Calculated properties

PBEsol predicts that monoclinic CsAuSe3 (0 0 1) (C2/c, No. 15) (thickness t = 7.1 Å) has an ionization potential of 4.85 eV.